Computed values

cuprite dicopper oxide, holes / PBEsol on HSE06 bands + SOC / 300 K drift mobility: 210 cm²/Vs / 300 K thermoelectric weighted mobility (μ_W): 160 cm²/Vs / D(300 K): 5.4 cm²/s / transport lifetime τ_tr at 300 K: 160 fs / percentage of resistivity due to acoustic-phonon scattering, rounded to the nearest 5 percent: 5 / 300 K effective mass for conductivity calculations: 1.3 m_e